Calculated properties

| Crystal | Case | Theory | Remark | Isotropic part of the ¹³⁹La hyperfine tensor [MHz] | Axial component T of the ¹³⁹La A-tensor (A∥ = a_iso + 2T) [MHz] |
|---|---|---|---|---|---|
| hexagonal La2O3 | O vacancy defect paired with interstitial H, charge -2, spin 3/2, on the O site with 4 La at a mean 2.39 Å, about C3v symmetry, nucleus: La with 7 O at 2.35 to 2.86 Å and 1 H at 2.44 Å, 6.07 Å from the atom with the most spin | HSE | hardly checked against measurements for such a metal; the ground state is unsure; the orbital term is left out, and may be large; the isotropic part lacks core polarization | 13.8 | 2.00 |